| Formula | Symmetry | Functional | Result |
|---|---|---|---|
| monoclinic MgFeVMo3O14 | P2_1, no. 4 | r²SCAN+U | principal EFG component Vzz at the V site 3.98 ×10²¹ V/m²; (Vxx − Vyy)/Vzz at the V site 0.29; modulus of the vanadium nuclear quadrupole coupling e²Qq/h 5.01 MHz; highest zero-field quadrupole resonance frequency of the V nuclei 1.06 MHz |
| Ag4SO4 | I-42m | r2SCAN meta-GGA | principal EFG component Vzz at the Ag site 10.5 ×10²¹ V/m²; (Vxx − Vyy)/Vzz at the Ag site 0.66; principal EFG component Vzz at the S site -0.09 ×10²¹ V/m²; (Vxx − Vyy)/Vzz at the S site 0.00; modulus of the sulfur nuclear quadrupole coupling e²Qq/h 0.157 MHz; highest zero-field quadrupole resonance frequency of the S nuclei 0.079 MHz |